near-interface V_O, monoclinic ZrO<sub>2</sub>(001) on amorphous SiO<sub>2</sub> (1.5 Å from interface 1 on the m-ZrO<sub>2</sub> side, 3-fold Zr-coordinated site) was studied in HSE (remark: one site in one model; this method missed its lab check), where its one third of the trace of the 91Zr hyperfine tensor A, atom with the most spin, charge state +1 equals -113.2 MHz.